Simulation summary

GGA-PBEsol run on ScInSi₂O₇ (C2, monoclinic), antimony substitutional on silicon, 1 out of 6 (remark: doubtful) finished: energy of substitution = 6.4 eV
PET-OMat-S (machine-learned potential) run on SnSi₁₃ (Cm, monoclinic), neutral interstitial silicon, Sn-rich case, periodic cell with 42 atoms finished: E_f = 2.7 eV